Calculated properties

crystal; symmetry; theory; result
triclinic Li3LaI3Br3; P1; r²SCAN+rVV10; "crystal density 4.15 g/cm3; E_coh per atom 3.47 eV/atom"
hexagonal MoSi2N4; P6_3/mmc; r²SCAN+D4; E_form -1.17 eV/atom